{"formula": "Fe₂ZnAl", "sg": "I4̄m2", "case": "(100) slab, 3.6 Å film", "xc": "HSE06", "calculated VBM–CBM gap [eV]": 0.0}